{"compound": "NbGaFeLiO6", "space_group": "Pca21", "method": "a learned potential, on a structure that the potential relaxed and DFT didn't", "V_MLIP (MLIP-relaxed geometry, not DFT-relaxed) [Å³/atom]": 10.95, "MLFF formation energy E_form of the MLFF-optimised structure without DFT re-optimisation [eV atom⁻¹]": -2.332, "MLIP energy above competing phases (MLIP-relaxed structure, no DFT relaxation) [meV/atom]": 81}